Crystal & System & Theory & Remark & log10 of the forward rate per vacant site (s⁻¹) from the gas at a reactant partial pressure of 1 Torr and 25 °C & log10 of the forward rate per vacant site (s⁻¹) from the gas at a reactant partial pressure of 1 Torr and 250 °C & log10 of the forward rate per vacant site (s⁻¹) from the gas at a reactant partial pressure of 1 Torr and 600 °C & log10 of the rate constant in s⁻¹ for reaction from the adsorbed state at 25 °C \\
\hline
Cl/α-cristobalite SiO2(101) at a coverage of 4.9 nm⁻² & etch step (*O)2SiCl2 + HF(g) → (*O)SiCl2F + *OH (HF breaking the Si-O back bond; once the site has reacted with 1 HCl), A_cell = 1.63 nm² & transition-state theory on HSE06-D3(BJ)//r2SCAN+rVV10 & r2SCAN+rVV10 missed its lab check on barriers & -18.1 & -9.4 & -4.8 & -11.1 \\